Simulation summary

Cd4Zn2SSe5 (No. 156) / r2SCAN (remark: without LO-TO splitting) / top zone-centre optical mode 312 cm^-1
AgLaTe2 (No. 166) / r²SCAN+D4 / average ε∞ 9.599 / zero-frequency electronic refractive index (directional average) 3.098
Cu2Ni2AgAuIn4 (No. 8) / PET-OMat-S (machine-learned potential) / transverse sound velocity vt of the polycrystalline aggregate 1.709 km/s / Debye characteristic temperature from elastic data 218.3 K
LiVPtZn (No. 216) / PET-OMat-S (machine-learned potential) / bulk modulus B 155 GPa
In3AlSbAs3 (No. 8) / HSE06 / electron band mass 0.04 mₑ
SnGeSi2O8 (No. 71) / PBEsol / ΔHf -2.16 eV atom⁻¹
NOClF4 (No. 108), under 3 GPa / r²SCAN+D3(BJ) / volume change -9.591 %
BiSbSTe2 (No. 8), uniaxial strain ε = +1% along [010] / PET-OMAD-S+D3(BJ) (machine-learned potential) (remark: without LO-TO splitting) / top zone-centre optical mode 219 cm^-1
Sc4N2SbTe (No. 187) / r2SCAN / density of states within about 0.2 eV of the Fermi energy 0.668 states/eV per atom
HgPbS2 (No. 115) / PET-OMAD-S (machine-learned potential) (remark: doubtful: the cell is unstable against strain in DFT) / second-order elastic constant C11 61.68 GPa / second-order elastic constant C12 39.77 GPa / second-order elastic constant C13 40.46 GPa / second-order elastic constant C33 57.03 GPa / second-order elastic constant C44 -49.32 GPa
CaOF (C2/m) / LDA (remark: doubtful) / hole eff. mass (directional harmonic avg.) 7.575 mₑ
10H-ZnS (No. 186), (11-20) plane strained biaxially by +1.5% / r2SCAN / lowest ω_opt(Γ) (< 0 if imaginary) 27.37 cm^-1 / average ε∞ 5.427 / zero-frequency electronic refractive index (directional average) 2.329; vs experimental value: unstrained ZnS (sphalerite, F-43m): electronic permittivity = 5.2, refractive index = 2.37 (at 589 nm)
BaSr2CaSeS3 (No. 6) / PBEsol / mean atomic volume 27.7 Å³ per atom
Ta5Pt (Cmmm) / RPA@r²SCAN (remark: doubtful: it includes the strain energy of another functional's geometry) / ΔHf -0.23 eV atom⁻¹
NiAs-type MgSe, (0001) plane strained biaxially by +1% / vdW-DF-C09 / mean atomic volume 21.1 Å³ per atom
Ga3BP3Sb (No. 38) / HSE06 / maximum zone-centre vibrational frequency of the computational cell 627.3 cm^-1